Simulation summary

Hg1 Pb5 Te6 (C2/m), point defect Br<sub>Te</sub> (site 1 of 2), 1/24 substitution / PBEsol (remark: doubtful) / substitution energy: -1.01 eV
(100) Ag1 Rb2 Se4 V1 surface (Fddd), 7.4 Å thick film / HSE06 / calculated bandgap energy: 0.28 eV
Ag3Zn4Al4 (P-1) / PBEsol / V/N: 15.5 A^3/atom
ferroelectric LiTaO<sub>3</sub> (R3c), point defect Be<sub>Li</sub>, 1/8 substitution / PET-OMat-S (machine-learned potential) / substitution energy: 0.53 eV
Cr1 Mn1 V4 (P4/mmm), neutral point defect Cr<sub>V</sub> (next to 4 Cr, 1 Mn and 9 V), simulation box of 24 atoms / mBEEF / average DOS within approximately ±0.4 eV of the Fermi level: 0.818 states/eV per atom
(11-20) Co2 Ir1 Ni1 surface (P-6m2), 7.8 Å thick film / PBEsol / surface energy: 2.87 J/m2
S1 Se1 Te2 Zn4 (R3m), point defect Sb<sub>Zn</sub> (next to 3 S and 1 Te), 1/16 substitution / r²SCAN / calculated largest energy gap near the Fermi level: 0.368 eV / calculated energy gap between occupied and unoccupied states: 0.368 eV
K1 Li2 Sb1, (010)-oriented film, approximately 14 Å thick, indexed in the ordered unit cell, with Na on the outermost Li sites / PBEsol / ionization potential: 2.04 eV
Ag1 Ni2 Si1 (P4/mmm) / SevenNet-l3i5 (machine-learned potential) / V/N: 12.7 A^3/atom
Cu8In (I4/mmm), (100) surface, 15.5 Å film / r²SCAN / ⟨d<sub>NN</sub>⟩: 2.477 Å / geometric slab thickness excluding atomic radii: 13.98 Å / min. internuclear distance: 2.380 Å
Hf3 Mo4 Ti1 V6 (Cm) / PBEsol / V/N: 15.4 A^3/atom
H2 I1 La1 (P-3m1) / PET-OMat-S+D3(BJ) (machine-learned potential) / polycrystalline shear modulus in the Voigt-Reuss-Hill approximation: 19.78 GPa / modulus of elasticity (Hill average): 49.71 GPa / C11: 97.73 GPa / C12: 27.35 GPa / C13: 9.52 GPa / C33: 45.65 GPa
La6NSe3S2 (C2/m), (010) surface, 18.4 Å film / r2SCAN+D4+SOC / work function Φ: 2.51 eV
Au3 Cu2 (I4/mmm) / LDA (remark: doubtful) / average DOS within approximately ±0.4 eV of the Fermi level: 0.245 states/eV per atom
Au4 Pd1 Sr1 (P-6m2), point defect Na<sub>Sr</sub>, 1/6 substitution / SG4 (remark: doubtful) / average DOS within approximately ±0.4 eV of the Fermi level: 0.236 states/eV per atom
ordered Ga<sub>0.4</sub>Al<sub>0.6</sub>N (C2/m) / PBEsol (remark: without LO-TO splitting) / highest phonon wavenumber at q = 0 (without LO–TO splitting): 658 1/cm
C1 Sn1 Ti3 (P4/mbm) / PBEsol / V/N: 14.8 A^3/atom
Cd3 Mg3 S8 Zn2 (P-4), neutral point defect V<sub>Zn</sub> (site 1 of 2), 32 atoms per supercell, pure elements as reference / HSE06 (remark: doubtful: it includes the strain energy of another functional's geometry) / E<sub>form</sub>: 5.27 eV
(11-20) Ir1 Sn1 Sr1 Zn1 surface (R3m), 8.8 Å thick film / optB86b-vdW (remark: doubtful: it includes the strain energy of another functional's geometry) / surface energy: 1.03 J/m2
Co1 Ni4 (C2/m) / MEAM (force field) / polycrystalline shear modulus in the Voigt-Reuss-Hill approximation: 92.88 GPa / modulus of elasticity (Hill average): 241.1 GPa / Poisson's ratio (Voigt–Reuss–Hill average): 0.298 / polycrystalline longitudinal elastic wave velocity v<sub>l</sub>: 6.021 km s⁻¹ / aggregate shear-wave velocity V<sub>S</sub>: 3.232 km s⁻¹ / elastic-constant Debye temperature T<sub>D</sub>: 483.6 K
La2GeI2, Br substituting for I in a sheet, 1 in 14 / PBEsol / substitution energy: -0.49 eV
cinnabar-type CdTe (P3121), Hg substituting for Cd, 1 in 12 / MACE-MPA-0+D3(BJ) (machine-learned potential) / substitution energy: 0.53 eV
BaSr2CaZr2Ti2O12 (R3m) / PBEsol / hole conductivity effective mass (directional harmonic mean): 1.349 m₀
Mn2 O3 Ra1 (C2/m), point defect Cr<sub>Mn</sub>, 1/12 substitution / r2SCAN+rVV10 / M<sub>tot</sub> per cell: 1 μ_B / maximum local spin moment: 4.121 μ_B